DFT results

Compound & Space group & System & Method & Remark & Substitution energy [eV] \\
\hline
GeSb$_2$Te$_4$ & R3m, #160 & Au substitutional on Ge, 1 in 4 & PET-OMat-S (machine-learned potential) & doubtful: it includes the strain energy of another functional's geometry & 0.32 \\
Cd2MnS3 & P3m1 & P substituting for S (next to 3 Cd and 1 Mn), 1 in 12 & DFT-PBEsol & not the ground state; doubtful: it includes the strain energy of another functional's geometry & 1.91 \\
Cd$_5$HgS$_3$Te$_3$ & P3m1, #156 & Bi substitutional on Te (site 2 of 3), 1 in 9 & PET-OMat-S (machine-learned potential) & - & 1.77 \\
AuCu3-type LaSn$_3$ & - & Y substitutional on La, 1 in 8 & SevenNet-l3i5 (machine-learned potential) & - & 0.57 \\
tungstenite (S$_2$W) & P6$_3$/mmc, #194 & Cl substitutional on S, under +2.4% of biaxial strain in the (0001) plane, 1 in 16 & PBE+D3(BJ) & - & 1.64 \\
Mg4Se3S & Pm-3m & Sb substituting for S, 1 in 4 & r2SCAN+rVV10 & doubtful: it includes the strain energy of another functional's geometry & 4.15 \\
ordered ZnS$_{0.5}$Se$_{0.5}$ & P$\bar{4}$m2, #115 & Bi substitutional on Se, under -0.8% of biaxial strain in the (001) plane, 1 in 8 & MACE-MPA-0 (machine-learned potential) & - & 2.75 \\
metacinnabar (HgS) & - & Te substitutional on S, 1 in 16 & DFT-PBEsol & - & 0.24 \\
LiMg$_7$ & P$\bar{6}$m2, #187 & Zn substitutional on Mg (site 1 of 4), 1 in 28 & DFT-PBEsol & - & 0.03 \\
Co4SiGe3 & R3 & Sb substituting for Si, 1 in 4 & DFT (LDA) & doubtful: it includes the strain energy of another functional's geometry & 2.12 \\
Hf2ZrS3Se3 & P3m1 & As substituting for S (site 3 of 3), 1 in 12 & SevenNet-0+D3(BJ) (machine-learned potential) & - & 2.30 \\
HfO$_4$Si & P2$_1$, #4 & Fe substitutional on Si (site 1 of 2), 1 in 4 & DFT-PBEsol & doubtful & 6.06 \\
AgAl$_4$ & P$\bar{6}$m2, #187 & Sn substitutional on Al (site 3 of 5), 1 in 32 & PET-OMat-S (machine-learned potential) & - & 0.54 \\
alpha-N$_4$Si$_3$ & - & C substitutional on N (site 2 of 4), 1 in 16 & PBE+D3 & doubtful: it includes the strain energy of another functional's geometry & 3.27 \\
PtSe$_4$Ti & P$\bar{3}$m1, #164 & S substitutional on Se (next to 3 Ti), 1 in 16 & PET-OMAD-S (machine-learned potential) & doubtful: it includes the strain energy of another functional's geometry & -0.28 \\
S$_2$SeTi$_3$ & Cm, #8 & Hf substitutional on Ti (next to 3 S and 3 Se), 1 in 18 & DFT-PBEsol & - & 0.21 \\
AlGa$_3$P$_2$Sb$_2$ & Cm, #8 & Sn substitutional on Sb (next to 2 Al and 2 Ga), 1 in 8 & PET-OMAD-S (machine-learned potential) & - & 0.85 \\
Co3NiSi4 & R3 & Cu substituting for Ni, 1 in 4 & DFT-r2SCAN & - & 1.49 \\
coesite (O$_2$Si) & C2/c, #15 & Sb substitutional on Si (site 2 of 2), 1 in 8 & DFT-PBEsol & doubtful & 6.02 \\
BrC$_2$IY$_2$ & - & Se substitutional on Br in a sheet, 1 in 4 & DFT-PBE & - & 0.88 \\
Ag$_5$Sn$_2$Zr & Pmm2, #25 & Cd substitutional on Sn (site 1 of 2), 1 in 8 & DFT-PBEsol & - & 0.27 \\
Cu & Fm-3m & Nb substituting for Cu, 1 in 27 & DFT-r2SCAN & - & 1.58 \\
Mo$_3$Se$_2$Te$_6$W & P3m1, #156 & Bi substitutional on Mo (site 1 of 3), 1 in 9 & DFT-PBE & doubtful: it includes the strain energy of another functional's geometry & 2.80 \\
Al$_2$Ga$_3$InN$_6$ & Cm, #8 & C substitutional on N (site 1 of 6), 1 in 12 & DFT-PBE & - & 3.40 \\
Ba$_2$Hf$_3$O$_9$Sr & Cmmm, #65 & F substitutional on O (site 4 of 4), 1 in 18 & DFT-r2SCAN & doubtful: it includes the strain energy of another functional's geometry & 1.43 \\
HgMg$_2$S$_2$Se & P3m1, #156 & Bi substitutional on Se, 1 in 4 & DFT-PBEsol & - & 1.86 \\
C15 HfV$_2$ & Fd$\bar{3}$m, #227 & Ti substitutional on vanadium, 1 in 16 & MACE-MPA-0 (machine-learned potential) & - & 0.16 \\
HfTaNbC3 & P3m1 & Lu substituting for Hf, 1 in 4 & PET-OMAD-S (machine-learned potential) & - & 1.14 \\
ordered Ta$_{0.5}$Nb$_{0.5}$N & P$\bar{6}$m2, #187 & vanadium substitutional on Ta, 1 in 9 & r2SCAN+SOC & doubtful: it includes the strain energy of another functional's geometry & 0.07 \\
Ag$_2$AlGaO$_4$ & P$\bar{3}$m1, #164 & Si substitutional on Al, 1 in 4 & DFT-PBE & - & 1.94 \\
LiAlS2 & P3m1 & Sn substituting for Al, 1 in 9 & PBE+D3(BJ) & doubtful: it includes the strain energy of another functional's geometry & 2.31 \\
InTe & P6$_3$/mmc, #194 & Cd substitutional on In, 1 in 16 & r2SCAN+rVV10 & doubtful: it includes the strain energy of another functional's geometry & 0.55 \\